First-principles data

- amorphous InGaZnO4, 13 non-hydroxyl O atoms (those within 4 Å of the defect) at interstitial H (charge -1; as a hydroxyl; nearest metals Zn at 2.5 Å, Zn at 2.6 Å, In at 2.6 Å, In at 2.8 Å and Ga at 2.9 Å): DFT-r2SCAN (remark: not checked against measurements; a learned potential made the glass; metals trap two of the electrons, and in HSE06 such forms are almost never as stable as charge +1; includes a lasting rearrangement of the glass; without the cell's charged background, about 0.2 eV higher per unit of positive charge) mean O 1s binding energy shift in the initial-state approximation, relative to the same atoms without the defect -0.19 eV